Computed values

formula, symmetry, system, functional, CBM effective mass [m0]
CsF, No. 225, using the TlF cell parameters, r²SCAN+rVV10, 0.51